At the r²SCAN level, the (011) facet of ruthenium monosilicide [No. 71] (Si termination above Ru) shows a surface relaxation Δz of the outer Si atoms (relative to the slab center, outward positive) of 0.04 Å.
At the r²SCAN+rVV10 level, the (012) facet of CsAuTe [No. 51] (Te termination above Cs) shows a surface relaxation Δz of the outer Te atoms (relative to the slab center, outward positive) of -0.10 Å.
According to r²SCAN, the (10-14) surface of calcite-type ScBO3 [R-3c] (ending in O over ScBO) has a surface relaxation Δz of the outer O atoms (relative to the slab center, outward positive) of -0.06 Å.
According to r²SCAN+rVV10, the (011) facet of CsTmSiS4 [No. 19] (S (out of 3 S) termination above half a plane of Tm, S, Si, 2 S (out of 3 S) and Cs) has a surface relaxation Δz of the outer S atoms (relative to the slab center, outward positive) of -0.12 Å.
At the r²SCAN level, the (10-11) facet of Chevrel-phase YMo6Se8 (half a plane of Y termination above Se) shows a surface relaxation Δz of the outer Y atoms (relative to the slab center, outward positive) of -1.80 Å.
According to r²SCAN+U, the (10-14) facet of CaNi(CO3)2 [No. 148] (O termination above O and C) has a surface relaxation Δz of the outer O atoms (relative to the slab center, outward positive) of -0.13 Å.
At the r²SCAN+rVV10 level, the (10-11) surface of Sb3Se4 [R-3m] (ending in Se over Sb, Se and Sb) shows a surface relaxation Δz of the outer Se atoms (relative to the slab center, outward positive) of -0.70 Å.
According to r²SCAN, the (110) facet of elemental tantalum [No. 229] (Ta termination above Ta) has a surface relaxation Δz of the outer Ta atoms (relative to the slab center, outward positive) of -0.10 Å.
According to r²SCAN, the (101) facet of LaScGe [No. 139] (half a plane of Sc termination above La) has a surface relaxation Δz of the outer Sc atoms (relative to the slab center, outward positive) of -0.12 Å.
At the r²SCAN level, the (100) surface of Na5VO5 [Pbcm] (ending in half a plane of Na2O2 over 2 O) shows a surface relaxation Δz of the outer O atoms (relative to the slab center, outward positive) of -0.26 Å and a surface relaxation Δz of the outer Na atoms (relative to the slab center, outward positive) of -0.28 Å.
At the r²SCAN level, the (001) facet of CaPdIn [No. 62] (In termination above Pd) shows a surface relaxation Δz of the outer In atoms (relative to the slab center, outward positive) of -0.08 Å.
According to r²SCAN, the (100) facet of La(SO4)Cl [No. 14] (O termination above SO) has a surface relaxation Δz of the outer O atoms (relative to the slab center, outward positive) of 0.00 Å.
According to r²SCAN, the (001) surface of YTiGe [P4/nmm] (ending in Y over Ge) has a surface relaxation Δz of the outer Y atoms (relative to the slab center, outward positive) of -0.09 Å.
At the r²SCAN level, the (101) facet of Hf2Zn [No. 139] (half a plane of Zn termination above Hf) shows a surface relaxation Δz of the outer Zn atoms (relative to the slab center, outward positive) of -0.09 Å.
According to r²SCAN, the (011) surface of Ag2SiO3 [P212121] (ending in half a plane of Ag over Ag) has a surface relaxation Δz of the outer Ag atoms (relative to the slab center, outward positive) of -0.68 Å.
At the r²SCAN level, the (310) surface of Sr2Cu2S3 [C2/m] (ending in Cu over Sr) shows a surface relaxation Δz of the outer Cu atoms (relative to the slab center, outward positive) of -2.26 Å.